{"formula": "NiYSi3", "sg": "Cmmm, #65", "case": "r2SCAN structure, axes a < c < b", "xc": "r2SCAN", "ballistic-limit conductance per cross-sectional area, current crossing the (111) plane [×10¹⁵ S/m²]": 0.420}
{"formula": "V3B4", "sg": "Immm, #71", "case": "axes a < b < c", "xc": "r2SCAN + Boltzmann transport with electron-phonon scattering", "remark": "this method missed its lab check", "electron-phonon resistivity at 295 K along [100] [μΩ cm]": 8.56, "ρb(295 K), phonon-limited [μΩ cm]": 11.2, "electron-phonon resistivity at 295 K along [001] [μΩ cm]": 10.6, "phonon-limited electrical resistivity at 295 K from the direction-averaged conductivity [μΩ cm]": 9.96, "carrier mean free path of the electrons at 295 K, as the ρλ product over the electron-phonon resistivity [nm]": 9.39}
{"formula": "t-phase ZrO2 (space group P42/nmc) with 3.12 cation% Mg and 3.12 cation% Mo", "case": "stress-free, one quasi-random Zr30MgMoO64 cell", "xc": "r2SCAN+rVV10", "remark": "not checked against measurements", "computed E_gap (counting any defect levels) [eV]": 2.64}
{"formula": "fluorite-type nickel disilicide", "case": "sulfur-for-silicon substitution", "xc": "PBEsol", "remark": "not checked against measurements", "principal value of the isotropic elastic dipole tensor, P (positive = expansive) [eV]": 2.7}
{"formula": "amorphous Al2O3 surface with an OH density of 7.2 nm⁻²", "case": "reaction [C2H5O]* + MoF6 → F* + [C2H5O]MoF5 at a full inhibitor layer of ethanol (bound by EtOH + OH* → C2H5O* + H2O; 5.4 per nm²), less one molecule per cell,, 1.11 nm² cell", "xc": "optB88-vdW//r2SCAN+rVV10", "remark": "not checked against measurements; one patch of a glass that a learned potential made; the slab has a lower form", "reaction energy from the separated reactants to the adsorbed products [eV]": -1.80, "ΔE_rxn (separated reactants → separated products) [eV]": -0.76}
{"formula": "wz-AlN:Zn,Ti with 25% Zn and 25% Ti as percentages of all cation sites", "case": "stress-free, one quasi-random Al24Zn12Ti12N48 cell", "xc": "PBEsol", "remark": "not checked against measurements", "lattice constant a [Å]": 3.193, "lattice constant c [Å]": 5.059}
{"formula": "two-atom system of uncharged Na and Ir in free space", "case": "lowest electronic state found, spin-unrestricted", "xc": "scalar-relativistic r2SCAN", "twice the total spin projection (2S_z) at 0.6 Å": 0.00, "twice the total spin projection (2S_z) at 1 Å": 0.00, "twice the total spin projection (2S_z) at 1.1 Å": 0.00, "twice the total spin projection (2S_z) at 1.2 Å": 0.00, "twice the total spin projection (2S_z) at 1.3 Å": 0.00, "twice the total spin projection (2S_z) at 1.4 Å": 0.00}
{"formula": "CoO(OH)⁺ + OH⁻ channel in the electron-impact ion-pair dissociation of gas-phase CoO(OH)2", "xc": "B2GP-PLYP-D3(BJ)//ωB97X-D3(BJ)", "remark": "not checked against measurements; a ground state's spin is unsure", "thermochemical reaction threshold ΔE(0 K) [eV]": 10.55}
{"formula": "gas-phase ligand-exchange reaction In(CH3)3 + Si2H6 → InH(CH3)2 + CH3SiH2SiH3", "xc": "PBE0-D3(BJ)//ωB97X-D3(BJ)", "remark": "not checked against measurements", "enthalpy of the singlet transition state relative to the separated reactants at 298 K [kJ mol⁻¹]": 105.6}
{"formula": "clean Ge(001)-(2×1)", "case": "reaction SiH4(g) → SiH3* + H* (dissociative adsorption; SiH3 goes to the Sn atom and H to the Ge atom) at neighbouring atoms of two dimers in one row (bare Ge and bare Sn), 2.56 nm² cell", "xc": "RPBE//r2SCAN+rVV10", "remark": "r2SCAN+rVV10 missed its lab check on barriers", "ΔE‡ (from the adsorbed state) [eV]": 0.60, "ΔETS with reactants at infinite separation as reference [eV]": 0.84, "barrier for the reverse reaction [eV]": 1.17, "overall activation energy, largest rise from any state to a later one [eV]": 0.84}
{"formula": "Zr dopant at the coincidence-site-lattice interface between Cu(111) and two stacked graphene sheets", "case": "one solute atom per 0.66 nm², matched at 12:13 surface cells, rotated by 16.1°, graphene strained by -1.5% and -1.5%", "xc": "r2SCAN+rVV10", "remark": "not checked against measurements; an idealized interface, with no sites tried inside the graphene", "E_seg,FS (solute, bulk Cu substitutional site to Cu fracture surface, negative if bound) [eV]": -0.42}
{"formula": "bare (111) face of Cu", "case": "one impact of a neutral 15 eV Ar atom, incident along the normal, aimed at a point 0.1 Å from the highest Cu atom, on a line that passes 0.10 Å from Cu at the top and 1.36 Å from Cu 2.1 Å below the top, slab at 0 K", "xc": "RPBE molecular dynamics", "remark": "not checked against measurements; one trajectory, not a mean", "Ar kinetic energy after reflection [eV]": 2.67, "retained energy fraction of reflected Ar [%]": 17.8}
{"formula": "gas-phase dissociative ionization e⁻ + BCl2(NMe3) → BCl(NMe3)⁺ + Cl + 2 e⁻", "xc": "ωB97M-V//ωB97X-D3(BJ)", "remark": "not checked against measurements", "thermochemical reaction threshold ΔE(0 K) [eV]": 10.36}
{"formula": "dissociation of adsorbed CCHCHC into 2 adsorbed CHC on Ru(10-11)", "xc": "r2SCAN+rVV10//rev-vdW-DF2", "remark": "the same calculation in rev-vdW-DF2 missed its lab check", "transition-state energy relative to the adsorbed reactant [eV]": 1.52}
{"formula": "(510) symmetric tilt boundary with a Σ13 misorientation about [001] in face-centred cubic Ir", "xc": "PBEsol", "remark": "not checked against measurements", "separation energy [J/m2]": 4.89}
{"formula": "P42/nmc tetragonal HfO2, Ca on 3.12% of cation sites, compensating O vacancies on 1.56% of O sites", "case": "clamped to the polar phase's (001) plane at -2% biaxial strain, in its own lowest orientation, one quasi-random Hf31CaO63 cell", "xc": "r2SCAN+rVV10", "remark": "not checked against measurements", "average ion-clamped dielectric constant ε∞": 4.74}